Q: What does r2SCAN give for an O atom (bonded to 3 Ga; 2.86 Å from the defect) at interstitial H (charge -1; as H on metal; nearest metals Zn at 1.7 Å, Ga at 1.7 Å, Zn at 2.7 Å, Ga at 3.2 Å and Ga at 3.2 Å) in am-InGaZnO4 (remark: not checked against measurements; a learned potential made the glass; usually not the lowest form at this charge; without the cell's charged background, about 0.2 eV higher per unit of positive charge; with the core hole its sign may differ)?
A: The initial-state O 1s core-level shift (CLS) from the mean O binding energy in the defect-free film is 0.04 eV and the ΔEB(O 1s, initial state) with respect to the same site in the defect-free cell is -0.41 eV.